With PET-OMAD-S (machine-learned potential), we obtain for Ag5Sr (No. 191) a formation enthalpy of -0.17 eV per atom.